First-principles data

r²SCAN gives InGa5NPBi4 (Pmm2) (in the InGa5NPSb4 lattice) (remark: without LO-TO splitting) a top zone-centre optical mode of 605 cm⁻¹.
HISS+SOC gives BaZnOS (barium zinc oxysulfide) (P3m1) (remark: without LO-TO splitting) a top zone-centre optical mode of 559 cm⁻¹.
PBEsol gives SrRhGa (P4/nmm) (remark: without LO-TO splitting) a top zone-centre optical mode of 234 cm⁻¹.
PBEsol predicts that Au2Zr (I4/mmm) (remark: without LO-TO splitting) has a top zone-centre optical mode of 191 cm⁻¹.
r2SCAN+D4 gives Al2BiLaO6 (R3) (remark: without LO-TO splitting) a top zone-centre optical mode of 760 cm⁻¹.
vdW-DF-cx gives Nb2H (C222) (remark: without LO-TO splitting) a top zone-centre optical mode of 1435 cm⁻¹.
r2SCAN+rVV10 predicts that Mo2WSe2Te4 (P3m1) ((0001) biaxial strain, ε = +2%) (remark: without LO-TO splitting) has a top zone-centre optical mode of 294 cm⁻¹.
r²SCAN predicts that BiAgSCl2 (Cmcm) (remark: without LO-TO splitting) has a top zone-centre optical mode of 310 cm⁻¹.